{"compound": "step in which adsorbed CH3C(CH2)(CH3)NH2 and adsorbed O react to give adsorbed CH3C(CH)(CH3)NH2 and adsorbed OH on Ru(0001)", "method": "optB88-vdW//rev-vdW-DF2", "remark": "the same calculation in rev-vdW-DF2 missed its lab check", "E_act vs. separately adsorbed reactants [eV]": 1.42}
{"compound": "the reaction CH3C(O)2CHC(CH)O* + O* → CH3C(O)2CHC(C)O* + OH* on Mo(110)", "method": "rev-vdW-DF2", "remark": "this method missed its lab check", "E_act vs. separately adsorbed reactants [eV]": 1.39}
{"compound": "step in which adsorbed CH2CH and adsorbed O react to give adsorbed CH2C and adsorbed OH on Ir(111)", "method": "r²SCAN+rVV10//rev-vdW-DF2", "remark": "the same calculation in rev-vdW-DF2 missed its lab check", "E_act vs. separately adsorbed reactants [eV]": 1.25}
{"compound": "Al(C2H5)2* + TiI4* → Al(C2H5)2I* + TiI3* on Al3Ti(110) (Al termination)", "method": "RPBE//rev-vdW-DF2", "remark": "the saddle is only one stage's, and another may be higher; DFT didn't follow the whole path", "E_act vs. separately adsorbed reactants [eV]": 0.44}